DFT results

Within r2SCAN+rVV10, Ba₄Zr₃Ti(BO₃)₈ (R-3c) is found to have a density of 4.39 g/cm³, an energy above competing phases of 6 meV/atom and a cohesive energy of 6.95 eV/atom. the gadolinium iridium oxide GdIrO₃ (R-3) was studied in DFT (r2SCAN), where its density equals 10.20 g/cm³, its energy above competing phases equals 269 meV/atom and its cohesive energy equals 5.98 eV/atom. Within DFT (r2SCAN), Cu2RuO5 (C2/c) is found to have a density of 6.54 g/cm³, an energy above competing phases of 51 meV/atom, a cohesive energy of 4.34 eV/atom and a states at Fermi level of 0.26 per eV per atom. ScGeBO5 (P212121) was studied in DFT (r2SCAN), where its density equals 4.72 g/cm³, its energy above competing phases equals 108 meV/atom and its cohesive energy equals 6.16 eV/atom. ScI3 (P21/c) was studied in r2SCAN+rVV10, where its density equals 3.95 g/cm³ and its cohesive energy equals 3.35 eV/atom. In the lab, ScI3 (R-3) shows a density of 4.65 g/cm³ and a cohesive energy of 3.23 eV per atom (heats of formation). Mg2TaO4 (Immm) was studied in DFT (r2SCAN), where its density equals 6.12 g/cm³, its energy above competing phases equals 266 meV/atom and its cohesive energy equals 5.98 eV/atom. RhPdCu₂ intermetallic (Fm-3m) was studied in DFT (r2SCAN), where its density equals 10.73 g/cm³, its energy above competing phases equals 132 meV/atom, its cohesive energy equals 4.28 eV/atom and its states at Fermi level equals 1.36 per eV per atom. Within DFT (r2SCAN), Na4ZnNiO3 (P4/mmm) is found to have a density of 3.24 g/cm³, a cohesive energy of 3.14 eV/atom and a states at Fermi level of 0.47 per eV per atom. YVCo3 (Pmmn) was studied in DFT (r2SCAN), where its density equals 6.85 g/cm³, its energy above competing phases equals 67 meV/atom, its cohesive energy equals 4.67 eV/atom and its states at Fermi level equals 0.65 per eV per atom. Within DFT (r2SCAN), CaAg4O3 (P-1) is found to have a density of 6.50 g/cm³, an energy above competing phases of 46 meV/atom, a cohesive energy of 3.65 eV/atom and a states at Fermi level of 0.06 per eV per atom. Zr₂IrSn intermetallic (P-1) was studied in DFT (r2SCAN), where its density equals 9.73 g/cm³, its energy above competing phases equals 21 meV/atom, its cohesive energy equals 6.23 eV/atom and its states at Fermi level equals 0.48 per eV per atom. Within r2SCAN+rVV10, VRhBi intermetallic (F-43m) is found to have a density of 10.17 g/cm³, an energy above competing phases of 195 meV/atom, a cohesive energy of 4.55 eV/atom and a states at Fermi level of 0.57 per eV per atom. Within DFT (r2SCAN), chalcopyrite ZnGeSb2 (I-42d) is found to have a density of 5.57 g/cm³, an energy above competing phases of 17 meV/atom and a cohesive energy of 2.67 eV/atom. Cs₄(CN)Br₃ (R3m) was studied in DFT (r2SCAN), where its density equals 4.11 g/cm³, its energy above competing phases equals 38 meV/atom and its cohesive energy equals 3.60 eV/atom. Within r2SCAN+rVV10, NdPd2Sb (P63/mcm) (no spin) is found to have a density of 9.59 g/cm³ and a states at Fermi level of 0.128 per eV per atom. Au₂AgGa intermetallic (Pmma) was studied in DFT-PBEsol, where its density equals 13.92 g/cm³ and its states at Fermi level equals 0.27 per eV per atom.